Simulation summary

## Bi2SSe2 (space group Pnma, orthorhombic), (100) facet, slab thickness = 11.5 Å
HSEsol results
EA: 4.3 eV

## potassium azide (KN3) (space group R-3m, rhombohedral), (11-20) facet, slab thickness = 10.3 Å
HSE06 results
EA: 0.8 eV

## RaGa2Br6, 2D sheet
GGA-PBEsol results
EA: 3.4 eV

## CaPb4S5 (space group Immm, orthorhombic), (100) facet, slab thickness = 8.3 Å
SG4 results
EA: 2.8 eV

## InPS2Se2 (space group C2, monoclinic), (100) facet, slab thickness = 11.8 Å
HSE12s results
EA: 4.2 eV

## CaBi (space group P63/mmc), (10-10) surface, 4.2 Å film
HSE06 results
remark: doubtful
EA: 2.4 eV

## HfZrSnSe6 (space group R3, rhombohedral), 2D sheet, 1L
r²SCAN-L results
EA: 5.5 eV

## KSnF3 (space group R-3), (10-11) surface, 16.0 Å film
GGA-PBEsol results
EA: 1.4 eV

## Li3BrI2 (space group Imm2, orthorhombic), (010) facet, slab thickness = 13.1 Å
HSE12s results
EA: 2.1 eV

## MgSnSi2O6 (space group R3, rhombohedral), 2D sheet, 3L
PBEsol+D3(BJ) results
remark: doubtful
EA: 0.9 eV

## MgHgZn2S4 (space group R3m, rhombohedral), (11-20) facet, slab thickness = 5.9 Å
LDA results
EA: 3.8 eV

## caesium hexafluorotitanate (Cs2TiF6) (space group Fm-3m, cubic), (110) facet, slab thickness = 12.7 Å
optB88-vdW results
EA: 3.4 eV

## Sn2ZrF8 (space group C2/m, monoclinic), 2D sheet, 2L
SCAN+rVV10 results
EA: 2.2 eV

## monoclinic lead(II) selenate, (001) facet, slab thickness = 7.0 Å
HISS+SOC results
EA: 3.7 eV

## TiSiO4 (space group P21/c), (010) surface, 8.8 Å film
LAK results
EA: 5.4 eV

## corundum-type gallia, (0001) facet, slab thickness = 9.0 Å
rSCAN results
EA: 3.6 eV
experiment: Ga2O3 (β): electron affinity = 4 eV (bulk)

## KLiTlSb (space group R3m), (11-20) surface, 9.4 Å film
N12 results
EA: 2.6 eV

## CdHgS2 (space group P-4m2, tetragonal), (100) facet, slab thickness = 14.5 Å
r²SCAN results
EA: 4.9 eV

## GaAl3BAs5 (space group R3m, rhombohedral), (11-20) facet, slab thickness = 7.8 Å
HSEsol results
EA: 4.1 eV

## rutile TiO2 (space group P42/mnm), (001) surface, 7.4 Å film
GGA-PBEsol results
EA: 4.2 eV
experiment: TiO2 (rutile, P42/mnm): electron affinity = 4 eV (single crystal, vacuum-reduced n-type, derived using Au work function 4.9 eV, Au Schottky barrier height)

## MgCd2O3 (space group Cc, monoclinic), (010) facet, slab thickness = 15.6 Å
LDA results
EA: 5.0 eV

## Cd2SSe (space group P3m1, trigonal), (11-20) facet, slab thickness = 8.4 Å
vdW-DF-cx results
EA: 4.4 eV

## AlSiCN (space group P3m1, trigonal), (11-20) facet, slab thickness = 9.3 Å
HSEsol results
EA: 2.8 eV

## CdClI (space group P21/m, monoclinic), 2D sheet, 3L
r²SCAN+D3(BJ)+SOC results
EA: 3.5 eV